{"compound": "BAl4PSb4", "space_group": "R3m", "method": "MACE-MPA-0 (machine-learned potential)", "lowest optical phonon frequency at Γ (imaginary shown as negative) [cm⁻¹]": 38.89}
{"compound": "Co3Al2", "space_group": "R-3m", "method": "DFT (r2SCAN)", "magnetization M [μB per atom]": 0.69}
{"compound": "LaYSc2Au4Ga4", "space_group": "C2/m", "method": "PET-MAD-S 1.6 (machine-learned potential)", "enthalpy of formation [eV/atom]": -0.84}
{"compound": "SrWF6", "space_group": "P312", "method": "PET-OMat-S (machine-learned potential)", "elastic stiffness constant C44 [GPa]": 26.85, "Hill-averaged Poisson ratio": 0.324, "longitudinal wave speed cL in a polycrystal [km/s]": 3.042, "transverse acoustic velocity vT in polycrystalline form [km/s]": 1.552, "Debye temperature ΘD from the average sound velocity [K]": 196.8}
{"compound": "Mg2ZrO4", "space_group": "C2/m", "method": "CAM-B3LYP", "calculated Eg (direct) [eV]": 8.772}
{"compound": "Fe3Ni2", "space_group": "C2/m", "lab value": "Fe0.6Ni0.4 (alloy, Fm-3m): saturation moment per atom = 1.82 μB", "method": "optB86b-vdW", "magnetization M [μB per atom]": 1.72}
{"compound": "K2CdSiTe4", "space_group": "I-42m", "method": "WC", "remark": "doubtful", "direction-averaged hole mass mh (harmonic mean) [mₑ]": 0.640}
{"compound": "niobium indium carbide", "space_group": "R-3m", "method": "LDA (VWN)", "density of states N(E) averaged over approximately EF ± 0.2 eV [states/eV per atom]": 0.484, "Fermi-surface average of vF [10⁵ m/s]": 4.442}